Calculated properties

crystal; case; functional; remark; result
amorphous GeO2 network; reaction Ge-O + HF → Ge-F + H-O of one molecule with one Ge-O bond, at one 1.76 Å bond picked as typical, with the attacked Ge bonded to O at 1.75, O at 1.76, O at 1.77 and O at 1.77 Å, and the leaving O to 2 Ge at an angle of 126° to the bond; r2SCAN+rVV10; "this method missed its lab check on reaction energies; a learned potential made the glass; the attacked bond doesn't fully break"; energy of reaction from the separated gas molecule and glass, negative when energetically favored -0.24 eV
initially unpassivated tungsten (110) surface with chlorine adsorbed to an areal density of 7.1 atoms/nm²; 0.85 nm² supercell; RPBE//r2SCAN+rVV10; r2SCAN+rVV10 missed its lab check on level shifts; "electron work function 4.24 eV; Φ(modified) − Φ(unmodified) -0.41 eV"
Al(CH3CH(CH2)CH3)(EtCp) adsorbed on Al-terminated RuAl(100); -; rev-vdW-DF2; -; "smallest bond length between Al of the adsorbate and Ru of the surface 2.51 Å; shortest Al-Al bond length at the adsorbate/surface interface 2.53 Å; smallest bond length between C of the adsorbate and Al of the surface 2.12 Å; maximum Al-C bond length within the adsorbate 2.16 Å; longest intra-adsorbate C-C bond length 1.60 Å"
hexagonal gallium mononitride; F–vacancy defect pair (F_N–V_Ga), in the q = -1 charge state; r²SCAN; such values missed their lab check, which had only other elements; "Ga 2p core-electron binding energy shift ΔCEBE referenced to defect-free bulk (initial-state model, mean of 2 atoms at a distance of 2.5 Å from the defect centre) 0.51 eV; Ga 2p initial-state CLS (binding-energy scale, perfect-crystal reference) of one atom at a distance of 2.6 Å from the defect centre 0.49 eV; Ga 2p core-electron binding energy shift ΔCEBE referenced to defect-free bulk (initial-state model, mean of 2 atoms at a distance of 3.3 Å from the defect centre) -0.80 eV; Ga 2p core-electron binding energy shift ΔCEBE referenced to defect-free bulk (initial-state model, mean of 2 atoms at a distance of 3.8 Å from the defect centre) -0.84 eV; Ga 2p core-electron binding energy shift ΔCEBE referenced to defect-free bulk (initial-state model, mean of 2 atoms at a distance of 4.1 Å from the defect centre) -0.87 eV"
amorphous 3:1:1 indium-gallium-zinc oxide; "O atom (bonded to 3 In; 3.95 Å from the defect) at interstitial H (charge +1; as a hydroxyl; nearest metals In at 2.4 Å, In at 2.5 Å, In at 2.6 Å, Ga at 3.1 Å and In at 3.1 Å)"; r²SCAN; "not checked against measurements; a learned potential made the glass; without the cell's charged background, about 0.2 eV higher per unit of positive charge; with the core hole its sign may differ"; "O 1s BE shift (initial state only) vs. mean O BE of the defect-free film -0.50 eV; change in the atom's initial-state O 1s binding energy on introducing the defect 0.17 eV"
gaseous ScF2; name: scandium difluoride; binary-encounter-Bethe (BEB) theory on Hartree-Fock orbitals with an ωB97M-V threshold; "not checked against measurements; Hartree-Fock's electronic state may differ from DFT's"; "peak total electron-impact ionisation cross-section 5.37 Å²; electron impact energy at maximum σ_ion 96 eV"
O(2×2)/Ru(0001) surface with hcp-site O at 1/4 ML coverage; "C atom (in C6H14NSi; bonded to H, N and 2 C; one of 2 alike) of reacted SiH3(NiPr2) (split into C6H14NSi (on O and Ru) and 3 × H (on Ru)), areal coverage of 0.99 per square nanometer"; r2SCAN+rVV10; other products may be lower; "d_C-H 1.09 Å; d_C-N 1.48 Å; internuclear distance of the carbon-carbon bond 1.53 Å; z − z(top heavy atom of the adsorbate-free surface) 3.5 Å"
trisilylamine adsorbed on bare InP(110); coverage 0.68 per nm², intact; rev-vdW-DF2//r2SCAN+rVV10; the same calculation in r2SCAN+rVV10 missed its lab check; electronic adsorption energy ΔE_ads, exothermic negative -0.70 eV